First-principles data

r²SCAN predicts that Ti2V3Al (space group Amm2) (remark: doubtful: the cell and its end members may not have kept one structure) has a mixing energy relative to V5Al and Ti5Al in the Cmmm structure of 34.91 meV/atom.

r²SCAN+rVV10 gives LaCoNiP2 (space group I-4m2) a total magnetic moment per atom of 0.3 Bohr magnetons per atom.